r²SCAN predicts that orthorhombic BaScSnSe [No. 63] has an energy of formation of -1.39 eV per atom. PBEsol predicts that HfO2: the (−111) surface of monoclinic HfO2 with 1 Cl, 1 O and 3 H added, structure 676456 has an energy from the start of 0.02 eV. r²SCAN predicts that Pd2Pt3Ga [C2/m] has an energy of formation of -0.32 eV per atom. r²SCAN+rVV10 predicts that scheelite hafnium germanate has an energy of formation of -2.90 eV per atom.